HSE06 ΔSCF on r2SCAN+rVV10 geometries run on clean α-Al2O3(0001) surface, surface O atom (bonded to 3 Al, and to N of the adsorbate; 0.2 Å below the adsorbate-free surface's top heavy atom) beside intact adsorbed NH, adsorbed at a surface density of 0.73 × 10¹⁴ per cm² finished: O 1s core ionization energy (relative to the vacuum level of the surface with no adsorbate, calibrated using one experimental peak) = 537.13 eV, ΔEB(O 1s) relative to the substrate line = 1.89 eV
r2SCAN ΔSCF on r2SCAN+rVV10 geometries run on OH-terminated amorphous SiO2 (4.1 OH nm⁻²), surface O atom (bonded to H and Si, and to Mo of the adsorbate; donating an H bond to O; 0.1 Å below the adsorbate-free surface's top heavy atom) beside intact adsorbed MoCl5, adsorbed at a surface density of 0.69 × 10¹⁴ per cm² (remark: its lab check passed, but had no case like this; one small patch, and a learned potential made the glass; the surface is metastable, as it has a lower form) finished: O 1s core ionization energy (relative to the vacuum level of the surface with no adsorbate, calibrated using one experimental peak) = 538.78 eV, ΔEB(O 1s) relative to the substrate line = 0.57 eV, initial-state term of ΔEB(O 1s) relative to the substrate line = 0.79 eV, final-state (screening) contribution to the O 1s binding energy shift from the substrate line = -0.22 eV
HSE06 ΔSCF on r2SCAN+rVV10 geometries run on pristine (010) facet of β-phase Ga2O3, O atom (in C4H10AlO; bonded to C and Al, and to Ga of the surface) of reacted AlMe2(OiPr) (split into C4H10AlO (on Ga and O) and CH3 (on Ga)), adsorbed at a surface density of 0.73 × 10¹⁴ per cm² (remark: its lab check passed, but had no case like this; the surface is metastable, as it has a lower form; other products may be lower) finished: O 1s core ionization energy (relative to the vacuum level of the surface with no adsorbate, calibrated using one experimental peak) = 537.31 eV, ΔEB(O 1s) relative to the substrate line = 1.02 eV
HSE06 ΔSCF on r2SCAN+rVV10 geometries run on HfO2(-111) (monoclinic, hydroxylated, 2.3 terminal OH + 2.3 bridging OH + 2.3 H2O per nm²), surface O atom (bonded to Hf, and to C of the adsorbate; accepting an H bond from O; 0.2 Å above the adsorbate-free surface's top heavy atom) beside reacted hexafluorobutadiene (split into F (on Hf) and C4F5 (on O)), adsorbed at a surface density of 0.76 × 10¹⁴ per cm² (remark: its lab check passed, but had no case like this; other products may be lower) finished: O 1s core ionization energy (relative to the vacuum level of the surface with no adsorbate, calibrated using one experimental peak) = 536.68 eV, ΔEB(O 1s) relative to the substrate line = 1.96 eV
r2SCAN ΔSCF on r2SCAN+rVV10 geometries run on TiO2(101) (anatase, clean surface), surface O atom (bonded to 2 Ti, and to Al of the adsorbate; level with the adsorbate-free surface's top heavy atom) beside intact adsorbed AlMe2Cl, adsorbed at a surface density of 0.86 × 10¹⁴ per cm² (remark: its lab check passed, but had no case like this) finished: O 1s core ionization energy (relative to the vacuum level of the surface with no adsorbate, calibrated using one experimental peak) = 536.05 eV, ΔEB(O 1s) relative to the substrate line = 0.47 eV, initial-state term of ΔEB(O 1s) relative to the substrate line = 0.02 eV, final-state (screening) contribution to the O 1s binding energy shift from the substrate line = 0.45 eV
r2SCAN ΔSCF on r2SCAN+rVV10 geometries run on surface-hydroxylated m-ZrO2(-111) (4.5 OH_br/nm²), surface O atom (bonded to 3 Zr, and to Zr of the adsorbate; 0.8 Å below the adsorbate-free surface's top heavy atom) beside intact adsorbed Zr(NEtMe)4, adsorbed at a surface density of 0.75 × 10¹⁴ per cm² (remark: its lab check passed, but had no case like this; a bond of the surface opens) finished: O 1s core ionization energy (relative to the vacuum level of the surface with no adsorbate, calibrated using one experimental peak) = 534.55 eV, ΔEB(O 1s) relative to the substrate line = -0.11 eV, initial-state term of ΔEB(O 1s) relative to the substrate line = 0.03 eV, final-state (screening) contribution to the O 1s binding energy shift from the substrate line = -0.14 eV